Simulation summary

orthorhombic Ge1 In2 La5 (Pbam)
functional: r2SCAN meta-GGA
V/N: 31.8 Å³/atom

Li2WCl6 (R-3)
functional: r2SCAN+U+rVV10
V/N: 21.5 Å³/atom

monoclinic Al3 C3 Cr4 V2 (C2/c)
functional: r2SCAN meta-GGA
V/N: 11.5 Å³/atom

tetragonal Ba2 La1 Pd1 (P4/nmm)
functional: r2SCAN meta-GGA
V/N: 46.5 Å³/atom

tetragonal Ba10 Cu1 O20 Ru4 (I4/m)
functional: r2SCAN+U
V/N: 15.5 Å³/atom

tetragonal Hf3 Pd1 (P4/mmm)
functional: r2SCAN meta-GGA
V/N: 19.9 Å³/atom

Sc2AgSn (P4/mmm)
functional: r2SCAN meta-GGA
V/N: 21.2 Å³/atom

tetragonal Ge1 La4 S3 (I4/mmm)
functional: r2SCAN+rVV10
V/N: 26.6 Å³/atom

orthorhombic Br5 Li1 Pu1 Rb2 (Cmc2₁)
functional: r2SCAN+U
V/N: 34.7 Å³/atom

tetragonal ordered Cs₀.₅Rb₀.₅ClF (I4mm)
functional: r2SCAN meta-GGA
V/N: 26.9 Å³/atom

CaMg30TiO32 (P4/mmm)
functional: r2SCAN+U
V/N: 9.5 Å³/atom

orthorhombic CoGe₂ (cobalt digermanide) (Pnnm)
functional: r2SCAN meta-GGA
V/N: 15.4 Å³/atom